Calculated properties

## ThW2O8 (thorium(IV) tungstate) [No. 164]
r2SCAN results
crystallographic density Dx: 6.52 g/cm^3
formation energy with respect to competing phases: 62 meV/atom
cohesion energy: 6.82 eV/atom

## ScRh2In [No. 123]
r2SCAN results
crystallographic density Dx: 9.23 g/cm^3
formation energy with respect to competing phases: 78 meV/atom
cohesion energy: 5.18 eV/atom
density of states at the Fermi energy: 0.42 per eV per atom

## MgHfN2 [No. 141]
r2SCAN results
crystallographic density Dx: 8.59 g/cm^3
formation energy with respect to competing phases: -158 meV/atom
cohesion energy: 6.09 eV/atom

## Au8PbSi [No. 111]
r2SCAN results
crystallographic density Dx: 14.83 g/cm^3
formation energy with respect to competing phases: 161 meV/atom
cohesion energy: 3.36 eV/atom
density of states at the Fermi energy: 0.171 per eV per atom

## BaSn4O2(BO3)2 [No. 15]
r2SCAN results
crystallographic density Dx: 4.55 g/cm^3
formation energy with respect to competing phases: 134 meV/atom
cohesion energy: 5.33 eV/atom

## Hg2Ta2O7 [No. 227]
r2SCAN results
crystallographic density Dx: 10.09 g/cm^3
formation energy with respect to competing phases: -23 meV/atom
cohesion energy: 5.49 eV/atom

## WO2Br2 (tungsten(VI) dioxydibromide) [No. 9]
r2SCAN+D4 results
crystallographic density Dx: 5.56 g/cm^3
formation energy with respect to competing phases: -32 meV/atom

## LaTe5 [No. 129]
r2SCAN+rVV10 results
crystallographic density Dx: 6.55 g/cm^3
formation energy with respect to competing phases: 57 meV/atom
cohesion energy: 3.57 eV/atom
density of states at the Fermi energy: 0.48 per eV per atom

## VWP2 [No. 44]
PBEsol results
crystallographic density Dx: 9.08 g/cm^3
density of states at the Fermi energy: 0.50 per eV per atom

## CuAl4Sb3Te2 [No. 119]
r2SCAN results
crystallographic density Dx: 4.59 g/cm^3
formation energy with respect to competing phases: 16 meV/atom
cohesion energy: 3.37 eV/atom

## CsRbNa2(O2)2 [No. 164]
r2SCAN results
crystallographic density Dx: 3.87 g/cm^3
formation energy with respect to competing phases: 31 meV/atom
cohesion energy: 3.00 eV/atom

## SrSn2Cl6 [No. 62]
r2SCAN+rVV10 results
crystallographic density Dx: 3.89 g/cm^3
formation energy with respect to competing phases: 11 meV/atom
cohesion energy: 3.64 eV/atom